Computed values

| Compound | Case | Theory | Remark | Threshold defect concentration (lowering the lattice thermal conductivity at 300 K by 10%) [cm⁻³] | Threshold defect concentration (lowering the lattice thermal conductivity at 300 K by 50%) [cm⁻³] |
|---|---|---|---|---|---|
| zinc-blende carborundum | Ba substitutional on Si (Ba_Si), q = +2, 2S = 4, no scattering by free electrons or holes | HSE06 (partly with r2SCAN force constants) + T-matrix and Boltzmann transport | the same calculation in r2SCAN missed its lab check on dopants that give free carriers; the defect's scattering is probably a little low; leaves out scattering by the defect's spin or reorientation; may not be converged in the phonon mesh | 2.4e+18 | 3.8e+19 |